DFT results

Cs₂ZrSe₃ (space group Cmcm) by r2SCAN and r2SCAN+rVV10 → wavenumber of the highest-lying longitudinal polar phonon 308 1/cm
La₄N₂Te₂S (space group C2/m) by r2SCAN and r2SCAN+rVV10 → wavenumber of the highest-lying longitudinal polar phonon 576 1/cm
LiP (space group P2₁/c) by r2SCAN meta-GGA → wavenumber of the highest-lying longitudinal polar phonon 432 1/cm
Ca2NiMnO6 (space group P312) by r2SCAN+U and HSE06 → wavenumber of the highest-lying longitudinal polar phonon 702 1/cm
Na₃AgS₂ (space group Ibam) by r2SCAN meta-GGA → wavenumber of the highest-lying longitudinal polar phonon 339 1/cm
Ba2HfZrO6 (space group Fm-3m) by r2SCAN meta-GGA → wavenumber of the highest-lying longitudinal polar phonon 686 1/cm
Sr₂Pt(OH)₈ (space group P2₁/c) by r2SCAN meta-GGA → wavenumber of the highest-lying longitudinal polar phonon 3762 1/cm
BiTeO₄ (space group C2) by r2SCAN meta-GGA → wavenumber of the highest-lying longitudinal polar phonon 741 1/cm